| formula | space group | system | theory | remark | result | experiment |
|---|---|---|---|---|---|---|
| Al2Te3 | No. 148 | - | CAM-B3LYP | - | calculated band gap 2.71 eV | Al2Te3 (phase not stated): band gap 2.5 eV |
| Sr2FeNbO6 | P21/c | - | r2SCAN+rVV10 | not the ground state; doubtful | hole mass (harmonic mean over directions) 0.683 m_e | - |
| Cd9Se3Te5S | No. 143 | pair in the far arrangement | B1WC | - | calculated widest gap near the Fermi level 1.153 eV; calculated gap between filled and empty levels 1.153 eV | - |
| ZnBa | No. 194 | - | DFT-HSE06 | doubtful: it includes the strain energy of another functional's geometry | formation energy -0.18 eV/atom | - |
| Pb2Sn2S3Se | P4mm | neutral Se-on-S antisite (site 1 of 3), 32-atom cell, from the pure elements | DFT-PBEsol | - | formation energy 0.00 eV | - |
| Sr4P2ClBr | No. 10 | neutral Li_{i}, 32-atom simulation cell | r2SCAN+D3(BJ) | - | calculated widest gap near the Fermi level 1.633 eV; calculated gap between filled and empty levels 0.000 eV | - |
| AlAg2 | No. 129 | - | DFT-HSE06 | doubtful: it includes the strain energy of another functional's geometry | formation energy 0.01 eV/atom | - |
| Sr5Pb3F | Fmmm | - | DFT-r2SCAN | - | lattice constant a 12.34 Å; lattice constant b 12.35 Å; lattice constant c 15.95 Å | - |
| UPt | Cmcm | - | DFT-HSE06 | - | calculated band gap 0.00 eV | UPt (phase not stated): band gap 0 eV (a metal, no gap) |
| In6NP4As | No. 146 | Si_{P} (site 2 of 2), sublattice concentration 1/8 | DFT-PBEsol | - | substitution energy 1.70 eV | - |
| Ce2Si7 | No. 65 | Sn_{Si} (4-fold site), sublattice concentration 1/28 | HSEsol | - | density of states within about 0.4 eV of the Fermi level 0.564 states/eV per atom | - |
| SnCdRb2Te4(100) slab | No. 121 | 8.8 Å slab | HISS | - | ionization potential 6.12 eV | - |
| Mg2Pb5Se7 | P-1 | neutral Mg interstitial, 28-atom cell, from the pure elements | DFT-r2SCAN | - | formation energy 1.01 eV | - |
| ZnRu2Y3(110) slab | No. 123 | 9.6 Å slab | HSEsol | doubtful: it includes the strain energy of another functional's geometry | surface energy 1.58 J/m2 | - |
| Sr4PSbICl | P2/m | - | DFT-r2SCAN | doubtful | hole mass (harmonic mean over directions) 0.613 m_e | - |
| RhSc2GeSi | No. 12 | - | MACE-MPA-0 (machine-learned potential) | - | lowest optical phonon at the zone centre (negative if imaginary) 95.97 cm⁻¹ | - |